Simulation summary

1. ordered Ga₀.₂₅Al₀.₇₅P₀.₅As₀.₅ (#160), neutral fluorine interstitial, supercell size: 32 atoms, reference: pure elements: SevenNet-l3i5+D3(BJ) (machine-learned potential) formation energy -2.6 eV
2. Pb₃SrS₄ (#65), neutral lead-site vacancy (site 1 of 2), supercell size: 32 atoms, reference: pure elements: WC (remark: doubtful: it includes the strain energy of another functional's geometry) formation energy 3.3 eV
3. Zn₃PdSr₄ (#25), neutral strontium-site vacancy (next to 4 Pd, 6 Sr and 3 Zn), supercell size: 32 atoms, reference: pure elements: DFT (r2SCAN) formation energy 1.8 eV
4. AlGa₂AgSc₄ (#166), neutral silver-site vacancy, supercell size: 32 atoms, reference: pure elements: DFT (r2SCAN) formation energy 0.9 eV
5. KHO (#14), neutral helium interstitial, supercell size: 24 atoms, reference: pure elements: DFT (r2SCAN) formation energy 0.5 eV
6. Sn₅Cu₆Au (#187), neutral copper-site vacancy (site 3 of 3), supercell size: 36 atoms, reference: pure elements: r2SCAN+SOC (remark: doubtful: it includes the strain energy of another functional's geometry) formation energy 0.3 eV
7. CaH2O2 (P-3m1), neutral H vacancy, 70-atom cell, from the pure elements: DFT-PBEsol formation energy 3.3 eV
8. MnYGe (#62), neutral manganese-site vacancy, supercell size: 24 atoms, reference: pure elements: r2SCAN+rVV10 (remark: doubtful: it includes the strain energy of another functional's geometry) formation energy 1.1 eV
9. Cd5S2Se3 (C2), neutral O interstitial, 40-atom cell, from the pure elements: DFT-PBEsol formation energy 0.1 eV
10. Ga₃In₂BAs₆ (#25), neutral arsenic-site vacancy (site 2 of 6), supercell size: 24 atoms, reference: pure elements: hybrid DFT (HSE06) (remark: doubtful: it includes the strain energy of another functional's geometry) formation energy 2.6 eV
11. ordered GaP₀.₅Sb₀.₅ (#1), neutral gallium-site vacancy (site 5 of 6), supercell size: 24 atoms, reference: pure elements: DFT (LDA) (remark: doubtful: it includes the strain energy of another functional's geometry) formation energy 2.6 eV
12. Engel's salt (KMgH₉C₂O₁₀), neutral hydrogen-site vacancy (site 4 of 5), supercell size: 46 atoms, reference: pure elements: DFT-PBEsol formation energy 3.4 eV
13. VTi₂CN₂ (#139), neutral carbon-site vacancy, supercell size: 30 atoms, reference: pure elements: PET-MAD-S 1.6 (machine-learned potential) formation energy 0.2 eV
14. In2Al2NAs3 (Amm2), neutral Al-on-As antisite (site 1 of 2), 32-atom cell, from the pure elements: DFT (LDA) (remark: doubtful: it includes the strain energy of another functional's geometry) formation energy 1.7 eV
15. epsilon-triiron carbide, neutral boron interstitial, supercell size: 24 atoms, reference: pure elements: DFT (r2SCAN) formation energy 1.3 eV
16. Y2PtNiC (P4/mmm), neutral C vacancy, 30-atom cell, from the pure elements: N12 formation energy 0.3 eV
17. RbCuCl3 (C2/c), neutral Li interstitial, 40-atom cell, from the pure elements: DFT (r2SCAN) (remark: doubtful: the cell, or its vacuum, may be too small for this result) formation energy -2.8 eV
18. GaIr₂ (#10), neutral iridium-site vacancy (next to 2 Ga and 10 Ir), 24-atom cell, Ga-rich growth conditions: DFT-PBEsol formation energy 1.5 eV
19. Ti₂HfN₃ (#2), neutral hydrogen interstitial, supercell size: 24 atoms, reference: pure elements: MACE-MPA-0 (machine-learned potential) formation energy 1.4 eV
20. ordered In₀.₁₂₅Ga₀.₅Al₀.₃₇₅N (#156), neutral nitrogen-site vacancy (site 8 of 8), supercell size: 48 atoms, reference: pure elements: DFT (r2SCAN) formation energy 5.5 eV
21. AuPd₁₄Sc (#123), neutral palladium-site vacancy (site 3 of 5), supercell size: 32 atoms, reference: pure elements: BEEF-vdW (remark: doubtful: it includes the strain energy of another functional's geometry) formation energy 1.2 eV
22. ZnLaMg₄ (#51), neutral magnesium-site vacancy (next to 2 La, 8 Mg and 2 Zn), supercell size: 24 atoms, reference: pure elements: hybrid DFT (HSE06) (remark: doubtful: it includes the strain energy of another functional's geometry) formation energy 1.3 eV
23. MoSr₃O₆ (#148), neutral oxygen-site vacancy (site 1 of 2), supercell size: 40 atoms, reference: pure elements: AM05 (remark: doubtful: it includes the strain energy of another functional's geometry) formation energy 5.5 eV
24. CrWNb₂C₂ (#99), neutral niobium on the tungsten site, supercell size: 24 atoms, reference: pure elements: DFT (r2SCAN) formation energy -0.3 eV
25. ordered Mg₀.₈Cd₀.₂Te (#8), neutral magnesium-site vacancy (site 3 of 4), supercell size: 30 atoms, reference: pure elements: DFT (r2SCAN) formation energy 4.4 eV
26. In₃Pd₁₃ (#38), neutral palladium-site vacancy (site 5 of 7), 32-atom cell, Pd-rich growth conditions: r2SCAN+D3(BJ)-ATM formation energy 1.4 eV
27. CoAl6Ge2 (P31m), neutral Al vacancy (10-fold site), 27-atom cell, from the pure elements: vdW-DF2 (remark: doubtful: it includes the strain energy of another functional's geometry) formation energy 0.2 eV
28. Zr₆Ba₂O₁₃ (#12), neutral barium on the zirconium site (site 2 of 3), supercell size: 42 atoms, reference: pure elements: DFT-PBEsol formation energy -0.2 eV
29. Sn₂Si₅CGe₆ (#1), neutral copper interstitial, supercell size: 28 atoms, reference: pure elements: r2SCAN+rVV10 (remark: doubtful: it includes the strain energy of another functional's geometry) formation energy 0.2 eV
30. B₆N₃P₂As (#156), neutral phosphorus on the boron site (site 5 of 6), supercell size: 48 atoms, reference: pure elements: DFT (LDA) (remark: doubtful: it includes the strain energy of another functional's geometry) formation energy 4.7 eV
31. PbIn₂F₄, neutral lead on the indium site in a sheet, supercell size: 28 atoms, reference: pure elements: DFT (r2SCAN) formation energy 1.6 eV
32. GaCuHf₄ (#124), neutral boron interstitial, supercell size: 24 atoms, reference: pure elements: rev-vdW-DF2 (remark: doubtful: it includes the strain energy of another functional's geometry) formation energy 0.0 eV